RPBE predicts that hexagonal W2VN3 (P-6m2, No. 187) (at the lattice parameters of Nb2VN3) has a density of states within about 0.2 eV of the Fermi level of 0.561 states/eV per atom. GGA-PBEsol gives orthorhombic Nb3Al (Immm, No. 71) a density of states within about 0.2 eV of the Fermi level of 0.997 states/eV per atom, a mean Fermi velocity of 3.226 10⁵ m/s, a Drude plasma energy (mean over directions) of 4.566 eV and a resistivity times mean free path, ρλ (mean over directions) of 9.306 10⁻¹⁶ Ω m².